Calculated properties

Q: What does DFT (r2SCAN) give for the hafnium titanium indium nitride HfTi<sub>2</sub>InN (space group No. 123)?
A: The L* is 77, the a* is -7, the CIELAB b* is -1 and the C* (CIELAB color) is 7.

Task: estimate the DFT (r2SCAN) result for Ti3VMo4 (space group Immm).
Answer: L* 82, a* 0.00, CIELAB b* 3 and C* (CIELAB color) 3

Task: estimate the DFT (r2SCAN) result for SrAl8 (space group I4/mmm).
Answer: L* 92, a* -1, CIELAB b* 0.00 and C* (CIELAB color) 1

Task: estimate the DFT (r2SCAN) result for the Fe-Co compound Fe<sub>5</sub>Co (space group No. 164).
Answer: L* 79, a* 0.00, CIELAB b* 5 and C* (CIELAB color) 5

Q: What does DFT (r2SCAN) give for ordered Pd<sub>3</sub>In<sub>0.5</sub>Al<sub>0.5</sub> (space group No. 123)?
A: The L* is 85, the a* is -3, the CIELAB b* is 5 and the C* (CIELAB color) is 6.

Task: estimate the DFT (r2SCAN) result for the La-Rh-In-Al compound La<sub>3</sub>RhIn<sub>2</sub>Al<sub>3</sub> (space group No. 189).
Answer: L* 77, a* -1, CIELAB b* 1 and C* (CIELAB color) 2

Q: What does DFT (r2SCAN) give for the Sr-Mg-Ag-In compound Sr<sub>2</sub>MgAg<sub>3</sub>In<sub>4</sub> (space group No. 115)?
A: The L* is 85, the a* is 5, the CIELAB b* is 19 and the C* (CIELAB color) is 20.

Task: estimate the DFT (r2SCAN) result for the gadolinium iron cobalt silicide Gd<sub>2</sub>FeCoSi<sub>2</sub> (space group No. 115).
Answer: L* 70, a* 6, CIELAB b* 5 and C* (CIELAB color) 8

Q: What does DFT (r2SCAN) give for TbH<sub>3</sub> (terbium trihydride) (space group No. 225)?
A: The L* is 69, the a* is 2, the CIELAB b* is 1 and the C* (CIELAB color) is 2.

Q: What does DFT (r2SCAN) give for the U-Ni-Al compound UNi<sub>4</sub>Al (space group No. 216)?
A: The L* is 78, the a* is 1, the CIELAB b* is -5 and the C* (CIELAB color) is 5.

Task: estimate the DFT (r2SCAN) result for Ni6GeSb (space group P4/mmm).
Answer: L* 84, a* 0.00, CIELAB b* 10 and C* (CIELAB color) 10

Q: What does DFT (r2SCAN) give for the Mg-Zr-Sn compound Mg<sub>14</sub>ZrSn (space group No. 38)?
A: The L* is 90, the a* is 1, the CIELAB b* is 0.00 and the C* (CIELAB color) is 1.

Task: estimate the DFT (r2SCAN) result for the Ti-V-Ru compound Ti<sub>2</sub>V<sub>2</sub>Ru (space group No. 139).
Answer: L* 80, a* 0.00, CIELAB b* 0.00 and C* (CIELAB color) 0.00

Task: estimate the DFT (r2SCAN) result for Pd2Hg5 (space group P4/mbm).
Answer: L* 80, a* 2, CIELAB b* 2 and C* (CIELAB color) 2

Q: What does DFT (r2SCAN) give for the Zr-Co-Rh-Al compound ZrCoRhAl (space group No. 216)?
A: The L* is 74, the a* is -3, the CIELAB b* is 0.00 and the C* (CIELAB color) is 3.

Task: estimate the DFT (r2SCAN) result for the Pd-Au-In-Al compound Pd<sub>3</sub>Au<sub>3</sub>InAl<sub>2</sub> (space group No. 189).
Answer: L* 82, a* 1, CIELAB b* 8 and C* (CIELAB color) 8